DFT results

Calculations on monoclinic Ta2WMo3C6 [Cm, no. 8] (+1.5% uniaxial strain along [001]) with PBE yield a longest distance from Mo to its first shell of neighbours of 2.381 Å and a mean transverse strain of -0.369 %.